Simulation summary

Calculations on CdMgLi2Sb2 [P-4m2] with r2SCAN meta-GGA yield an atomic volume of 25 Å^3/atom.
With DFT-LDA, we obtain for HgPbNa2Cl6 [R3] (-1.5% uniaxial strain along [1-100]) an atomic volume of 24 Å^3/atom.
With PBEsol+SOC, we obtain for Sc2HfRh2 [P-3m1] an average DOS within approximately ±0.2 eV of the Fermi level of 0.692 states/eV per atom.
Calculations on MgRb2I3Cl [Immm] with r2SCAN+D3(BJ) yield a ΔE_f of -1.9 eV atom⁻¹.